Simulation summary

Ta₄Eu₅O₁₅ (P3̄m1) was studied in r²SCAN, where its mean Bader basin volume (Eu) equals 17.4 Å³, its mean Bader basin volume (Ta) equals 9.0 Å³ and its mean Bader basin volume (O) equals 12.8 Å³.

Bi4O7 (P-1) was studied in r²SCAN, where its mean Bader basin volume (Bi) equals 17.6 Å³ and its mean Bader basin volume (O) equals 14.5 Å³.

Ir₂TaGe₂ (Pnnm) was studied in r²SCAN, where its mean Bader basin volume (Ta) equals 13.1 Å³, its mean Bader basin volume (Ir) equals 18.4 Å³ and its mean Bader basin volume (Ge) equals 14.2 Å³.

CuLi₃Na₂O₄ (C2/m) was studied in r²SCAN, where its mean Bader basin volume (Na) equals 8.7 Å³, its mean Bader basin volume (Li) equals 3.2 Å³, its mean Bader basin volume (Cu) equals 13.9 Å³ and its mean Bader basin volume (O) equals 17.1 Å³.

LiIrAl2 (Fm-3m) was studied in r²SCAN, where its mean Bader basin volume (Li) equals 3.0 Å³, its mean Bader basin volume (Ir) equals 37.1 Å³ and its mean Bader basin volume (Al) equals 7.0 Å³.

PtZrSi (Pnma) was studied in r²SCAN, where its mean Bader basin volume (Zr) equals 13.5 Å³, its mean Bader basin volume (Pt) equals 21.2 Å³ and its mean Bader basin volume (Si) equals 14.4 Å³.

KZnB₃H₁₂ (R3) was studied in r²SCAN, where its mean Bader basin volume (K) equals 22.5 Å³, its mean Bader basin volume (Zn) equals 12.7 Å³, its mean Bader basin volume (B) equals 4.0 Å³ and its mean Bader basin volume (H) equals 11.2 Å³.

Within r²SCAN, MnBaS₃ (C2/c) is found to have a mean Bader basin volume (Ba) of 26.2 Å³, a mean Bader basin volume (Mn) of 8.9 Å³ and a mean Bader basin volume (S) of 25.7 Å³.

Pd₃Mg (P6₃/mmc) was studied in r²SCAN, where its mean Bader basin volume (Mg) equals 5.4 Å³ and its mean Bader basin volume (Pd) equals 18.6 Å³.

Pd2P (Pnma) was studied in r²SCAN, where its mean Bader basin volume (Pd) equals 15.1 Å³ and its mean Bader basin volume (P) equals 13.6 Å³.

Within r²SCAN, Al₅Zn₂ (C2/c) is found to have a mean Bader basin volume (Zn) of 17.3 Å³ and a mean Bader basin volume (Al) of 15.4 Å³.

Within r²SCAN+rVV10, K₃H₂Cl (P3̄m1) is found to have a mean Bader basin volume (K) of 23.3 Å³, a mean Bader basin volume (H) of 22.2 Å³ and a mean Bader basin volume (Cl) of 36.6 Å³.